{"formula": "LuSeO3F(010)", "sg": "P21/m", "case": "3.4 Å thick film", "xc": "r²SCAN+D4", "theoretical Eg (direct) [eV]": 4.862}